Simulation summary

[HSE] niobium molybdenum oxide Nb₂MoO₈ (space group Cm, monoclinic): calculated energy gap = 2.85 eV
[r²SCAN] Cu₃SeS₂ (space group P3̄m1, trigonal): formation energy per atom = -0.26 eV per atom
[r²SCAN+U] beta-bismuth iron oxide (space group Pnma, orthorhombic): D_calc = 8.64 g cm⁻³; vs experimental value: BiFeO3 (R3c): density = 8.39 g/cm³ (polycrystal, X-ray)
[r²SCAN+rVV10, at 0 K, by one route] RbLi₂I₂Br (space group Pnma, orthorhombic): Ps = 0 μC cm⁻²
[Boltzmann equation in the hybrid HSE06] Rb2Pd3Te4 (space group Fmmm), temperature: 300: HSE06-BTE ⟨κl⟩ at 300 K = 0.44 W/mK, HSE06-BTE phonon thermal conductivity at 300 K, minimised over all directions = 0.18 W/mK, anisotropy factor κ_lat(max)/κ_lat(min) at T = 300 K from the BTE with the HSE06 hybrid functional = 3.33, mode-averaged relative phonon linewidth ⟨Γ/ω⟩ (HSE06 + BTE, 300 K) = 4.20 %, ratio of coherences' conductivity κC to total lattice thermal conductivity at 300 K (Boltzmann equation, HSE06) = 15.00 %
[r²SCAN] magnesium zinc sulfide MgZn₄S₅ (space group I4̄, tetragonal): V/N = 20.2 A^3/atom
[r²SCAN] Y2Co2Al (space group Immm): formation energy per atom = -0.27 eV per atom
[PBE0] lutetium cadmium fluoride LuCdF₅ (space group P2₁/c, monoclinic): formation energy per atom = -3.39 eV per atom
[r²SCAN+U] Cu3Ta7O19 (space group C2): formation energy per atom = -2.77 eV per atom
[Boltzmann equation in PET-MAD, on a structure that the potential relaxed and DFT didn't] calcium hafnium tungsten nitride CaHfW₂N₆ (space group C2/c, monoclinic), temperature: 300: coherence (tunnelling) conductivity normalised to total κL at 300 K (BTE, MLIP force constants) = 7.80 %, four-phonon scattering rate normalized to the total rate for heat-carrying phonons at 300 K (BTE with MLP force constants) = 7.1 %, phonon mean free path at which the normalized cumulative κL reaches 0.5 (BTE with an MLFF, T = 300 K) = 21.7 nm, lattice thermal conductivity κa at 300 K (Boltzmann transport, ML potential) = 3.57 W/mK, bb component of the lattice thermal conductivity tensor at 300 K (BTE with MLIP force constants) = 3.58 W/mK, κL,c(300 K) from MLIP + phonon BTE = 5.78 W/mK
[r²SCAN+U] copper niobium oxide Cu₂Nb₄O₁₁ (space group Cc, monoclinic): D_calc = 5.34 g cm⁻³, energy above the convex hull of competing phases = 34 meV atom⁻¹
[GGA-PBEsol] BeAlCrSe4 (space group Imma), (001) surface (remark: may be polar): surface energy = 0.64 J m-2
[r²SCAN] wurtzite AlN (space group P63mc), temperature: 300: phonon thermal conductivity κph in the direction where it is highest, from the Boltzmann equation with r2SCAN at 300 K = 349.44 W/mK, directionally averaged lattice thermal conductivity κl at 300 K for a monoisotopic composition (Peierls–Boltzmann equation, r2SCAN) = 337.16 W/mK, 4ph scattering rate Γ_4ph normalised by the total rate for heat-carrying modes at 300 K (BTE with r2SCAN force constants) = 2.1 %, thermal-conductivity-weighted median phonon mean free path at 300 K from r2SCAN BTE calculations = 274.1 nm, lattice thermal conductivity along the a axis at 300 K from the Boltzmann transport equation with r2SCAN = 349.44 W/mK, phonon thermal conductivity along b at 300 K from r²SCAN Boltzmann transport calculations = 349.44 W/mK; vs experimental value: thermal conductivity = 2.85 W/(cm K) (2H)
[HSE] cesium bismuth telluride Cs₃BiTe₃ (space group C2/c, monoclinic): calculated energy gap = 1.93 eV
[r²SCAN] copper iron diselenide (space group P4̄m2, tetragonal): maximum on-site magnetic moment = 3.43 Bohr magnetons, μ0M = 0.00 T, energy of the lowest non-ferromagnetic order relative to the ferromagnetic state = -354 meV per magnetic atom
[r²SCAN] FeSbAs (space group Pmn2₁, orthorhombic): D_calc = 7.58 g cm⁻³, Fermi-level density of states = 0.26 per eV per atom